Simulation summary

[PET-MAD-S 1.6 (machine-learned potential)] YTiP2 (R-3m, #166): B0 = 103 GPa
[HISS] HfRhCuSn (F-43m, #216): B0 = 174 GPa
[DFT-r2SCAN] Sb2Te2SeS (P-1, #2) (remark: doubtful: this method may have relaxed the cell to another structure than the given one): B0 = 11 GPa
[DFT-PBEsol] MgZn5S3Te3 (P3m1): B0 = 56 GPa
[SevenNet-0 (machine-learned potential)] CaZn3O4 (Amm2, #38): B0 = 102 GPa
[PET-OMat-S (machine-learned potential)] Ti2Mo2Ru (I4/mmm, #139): B0 = 202 GPa
[PET-OMat-S (machine-learned potential)] Pt2MgGa (P4/mmm): B0 = 140 GPa
[DFT-PBEsol] MgHfRuCu (F-43m): B0 = 143 GPa
[DFT-HSE06] NbNiCuIn (F-43m, #216): B0 = 165 GPa
[rVV10] PdNb2S4Se2 (C2/m, #12): B0 = 43 GPa
[MACE-MPA-0 (machine-learned potential)] Ta2TiNi6Al3 (Immm): B0 = 179 GPa
[HSE12] MgScTa (P3m1): B0 = 88 GPa